compound & symmetry & method & density [g/cm³] & mean distance to the nearest neighbour [Å] & lattice constant a [Å] & lattice constant b [Å] & lattice constant c [Å] & β of the conventional cell [°] \\
\hline
Ta5W3N8 & #12 & DFT (r2SCAN) & 15.56 & 2.206 & 9.910 & 5.776 & 5.849 & 90.13 \\